Simulation summary

We ran DFT (PBEsol) on ordered Sn0.2Si0.8C (P3m1) (+1.6% equibiaxial strain in (0001)) and found that its energy relative to the unstrained cell is 8.777 meV/atom and its mean in-plane stress, positive in tension is 7.568 GPa.
When Cd4Hg2SSe5 (P3m1) (uniaxially strained by -1% along [0001]) is calculated with DFT (r2SCAN), the energy relative to the unstrained cell is 0.588 meV/atom and the uniaxial stress, positive in tension is -0.587 GPa.
We ran DFT (PBEsol) on Pb2ZrNbO6 (P4/mmm) (+3% uniaxial strain along [110]) (remark: doubtful) and found that its energy relative to the unstrained cell is 5.523 meV/atom.
We ran rigid-ion Morse (force field) on BaSnGe3O9 (P-6c2) (+1.2% equibiaxial strain in (10-10)) and found that its energy relative to the unstrained cell is 2.613 meV/atom and its mean in-plane stress, positive in tension is 2.167 GPa.
When YSc2N3 (P-3m1) (-0.5% biaxial strain in the (0001) plane) is calculated with SevenNet-l3i5 (machine-learned potential), the energy relative to the unstrained cell is 0.778 meV/atom and the mean in-plane stress, positive in tension is -1.968 GPa.
When GaAlO3 (R3c) (+0.75% equibiaxial strain in (10-10)) is calculated with PET-OMAD-S (machine-learned potential), the energy relative to the unstrained cell is 1.383 meV/atom and the mean in-plane stress, positive in tension is 3.140 GPa.
We ran vdW-DF-cx on Al3NPAs (P3m1) (uniaxially strained by +1.5% along [0001]) and found that its energy relative to the unstrained cell is 1.993 meV/atom and its uniaxial stress, positive in tension is 2.521 GPa.
We ran DFT (PBEsol) on ordered Na0.5Li0.5Te (P6_3/mmc) (under biaxial strain of +1.5% in the (0001) plane, other dimensions fixed) and found that its energy relative to the unstrained cell is 2.044 meV/atom and its mean in-plane stress, positive in tension is 0.818 GPa.
When Se5Te (C2) (+1.5% biaxial strain in the (010) plane) is calculated with DFT-LDA, the energy relative to the unstrained cell is 2.941 meV/atom and the mean in-plane stress, positive in tension is 1.251 GPa.
When ordered MoGe0.5Si1.5 (Amm2) (uniaxially strained by -0.8% along [100]) is calculated with SevenNet-0 (machine-learned potential), the energy relative to the unstrained cell is 0.336 meV/atom and the uniaxial stress, positive in tension is -0.954 GPa.
We ran PET-MAD-S 1.6 (machine-learned potential) on Ni3Al5 (P4/mmm) (-2% equibiaxial strain in (001)) and found that its energy relative to the unstrained cell is 2.685 meV/atom and its mean in-plane stress, positive in tension is -1.881 GPa.
When low cristobalite (silicon dioxide) (under uniaxial strain of +2% in the [001] direction, other dimensions fixed) is calculated with non-SCC DFTB (tight binding), the energy relative to the unstrained cell is 0.677 meV/atom and the uniaxial stress, positive in tension is 0.812 GPa.
When MgO2 (R-3m) (+5.4% shear strain between [1-100] and [0001]) is calculated with PET-OMAD-S (machine-learned potential), the energy relative to the unstrained cell is 5.447 meV/atom and the shear stress is 3.239 GPa.
We ran MACE-MPA-0 (machine-learned potential) on TiMo3Al2C2 (P3m1) (uniaxially strained by -1% along [0001]) and found that its energy relative to the unstrained cell is 1.037 meV/atom and its uniaxial stress, positive in tension is -2.436 GPa.
We ran DFT (PBE) on KBa4Sb3O (I4/mcm) (-2.25% equibiaxial strain in (010)) and found that its energy relative to the unstrained cell is 6.215 meV/atom and its mean in-plane stress, positive in tension is -1.230 GPa.
When ordered Si0.5Sn0.5 (Cm) (uniaxially strained by +0.75% along [010]) is calculated with SevenNet-0 (machine-learned potential), the energy relative to the unstrained cell is 0.170 meV/atom and the uniaxial stress, positive in tension is 0.268 GPa.